Computed values

Compound; System; Theory; Remark; Energy of the proposed path's top relative to the gas-phase reactant [eV]
elementary step Si2H6* → 2 SiH3* on a NiSi2(111) slab with Si termination and 5.2 CH2CHCH2/nm² precoverage; supercell area of 1.15 nm²; optB88-vdW//rev-vdW-DF2; "the same calculation in rev-vdW-DF2 missed its lab check on clean surfaces' barriers; the layer has a lower arrangement that the search missed; the surface itself rearranges; counts from the reactant's rearranged layer; the search may have missed a lower arrangement of the layer; no saddle, and the path may rise further"; 2.32
elementary step Si2H6_ad → 2 SiH3_ad on Mo(321) with a Si precoverage of 5.4 × 10¹⁴ atoms/cm²; supercell area of 1.11 nm²; optB88-vdW//rev-vdW-DF2; "the same calculation in rev-vdW-DF2 missed its lab check on clean surfaces' barriers; the barrier may be far too high, as the top wasn't joined to the reactant; no saddle, as the path falls straight to the products; further bonds break past the saddle"; -1.82
W(CH3)6(ads) → W(CH3)5(ads) + CH3(ads) on Si-terminated WSi2(112) (tetragonal phase) precovered with 6.4×10¹⁴ Cl atoms/cm²; supercell area of 1.24 nm²; r2SCAN+rVV10//rev-vdW-DF2; "the same calculation in rev-vdW-DF2 missed its lab check on clean surfaces' barriers; the layer has a lower arrangement that the search missed; the surface itself rearranges; the layer rearranges into a higher form than its reference, and a lower one may exist; may include a further rebuilding of the surface; any barrier to entering the layer is left out; no saddle, as the path falls straight to the products; further bonds break past the saddle; the top lies below the separated reactants or products"; -0.47
elementary step *SiClI3 → *SiClI2 + *I on the Ni/Si-terminated (010) facet of NiSi in the cell setting with b < a < c; -; rev-vdW-DF2; "this method missed its lab check; it probably has a faster way to split; no saddle, as the path falls straight to the products; a reactant or product has no intact minimum"; -1.48
SiHI3_ad → SiHI2_ad + I_ad on the (010) facet of ScSi terminated by both Sc and Si (axis lengths c < a < b); -; rev-vdW-DF2; "this method missed its lab check; it probably has a faster way to split; no saddle, as the path falls straight to the products; a reactant or product has no intact minimum"; -4.20
the reaction SiH3CH3* → CH3* + SiH3* on Si-terminated CoSi2(111) precovered with 9.9 Cl per nm²; 1.12 nm² cell; optB88-vdW//rev-vdW-DF2; "the same calculation in rev-vdW-DF2 missed its lab check on clean surfaces' barriers; the layer has a lower arrangement that the search missed; the surface itself rearranges; may include a further rebuilding of the surface; no saddle, and the path may rise further"; 3.14
the reaction Si2H6* → SiH3SiH2* + H* on Si-terminated NbSi2(10-12) precovered with 5.2 I per nm²; 1.53 nm² cell; optB88-vdW//rev-vdW-DF2; "the same calculation in rev-vdW-DF2 missed its lab check on clean surfaces' barriers; the layer rearranges into a higher form than its reference, and a lower one may exist; any barrier to entering the layer is left out; no saddle, as the path falls straight to the products"; -0.44
the reaction TaI5* → TaI4* + I* on Al-terminated Al3Ta(110) precovered with 5.7 I per nm²; 1.4 nm² cell; rev-vdW-DF2; "this method missed its lab check on clean surfaces' barriers; the layer rearranges into a higher form than its reference, and a lower one may exist; any barrier to entering the layer is left out; no saddle was found on the path"; -0.11
reaction Co(tmeda)Cl2* → Co(tmeda)Cl* + Cl* on Co/Si-terminated CoSi(100) precovered with 2.6 N(CH3)2 per nm²; 1.56 nm² cell, tmeda: tetramethylethylenediamine; rev-vdW-DF2; "this method missed its lab check on clean surfaces' barriers; any barrier to entering the layer is left out; no saddle was found on the path"; -2.03
reaction AlH3(N(CH3)3)* → AlH3* + N(CH3)3* on Al-terminated θ-CuAl2(001) precovered with 2.2 hfac per nm²; 1.83 nm² cell, hfac: hexafluoroacetylacetonate; rev-vdW-DF2; "this method missed its lab check on clean surfaces' barriers; the layer has a lower arrangement that the search missed; the surface itself rearranges; counts from the reactant's rearranged layer; the search may have missed a lower arrangement of the layer; no saddle, and the path may rise further"; -1.08